First-principles data

| formula | space group | method | remark | bulk elastic modulus [GPa] |
|---|---|---|---|---|
| AlBGaSb3 | Imm2, No. 44 | PET-OMAD-S (machine-learned potential) | - | 61 |
| HfMg3Mn2N6 | C2/m, No. 12 | r²SCAN | not the ground state | 209 |
| NbTa7 | I4/mmm, No. 139 | PBEsol | - | 204 |
| HfMgSc2 | R-3m, No. 166 | SevenNet-0 (machine-learned potential) | - | 54 |
| Au5SrZn | I-4m2, No. 119 | PBEsol | - | 113 |
| In2GaPAs2 | Pm | r²SCAN | - | 65 |
| AsBa4P3Ru4 | I4mm, No. 107 | PBEsol | - | 36 |
| AlAsSZn | Cm, No. 8 | r²SCAN | - | 75 |
| Ca2MgS2Te | Immm, No. 71 | PBEsol | - | 56 |
| GeO8Zr3 | P-43m, No. 215 | r²SCAN | - | 237 |
| ZnAl2SeTe3 | P1 | PET-OMat-S (machine-learned potential) | - | 31 |
| CaY8 | I4/mmm, No. 139 | PBEsol | - | 38 |
| Al4Ga3N7 | R-3m, No. 166 | PET-OMat-S (machine-learned potential) | - | 226 |
| MgAu2ZnAl | P3m1 | PET-OMat-S (machine-learned potential) | - | 85 |
| Ga2Al3BSb2As4 | Cm | MACE-MPA-0 (machine-learned potential) | - | 65 |
| CoNi2 | Immm | PBEsol | - | 236 |
| AgAuLaPd | R3m, No. 160 | PBEsol | - | 87 |
| La3Pd | Cmcm | PET-OMat-S (machine-learned potential) | - | 31 |
| Sc4Sb3AsO12 | R3m | MACE-MPA-0+D3(BJ) (machine-learned potential) | - | 85 |
| I4Na3Tl | Cmmm, No. 65 | MACE-MPA-0 (machine-learned potential) | - | 15 |
| Ga4La3Pd4 | Immm, No. 71 | r²SCAN | - | 83 |
| HgMgTe6Zn4 | P3m1, No. 156 | PET-OMAD-S (machine-learned potential) | - | 44 |
| MoV6W5 | Immm, No. 71 | PET-MAD-S 1.6 (machine-learned potential) | - | 204 |
| VIr2Al8 | Immm | PBEsol | - | 148 |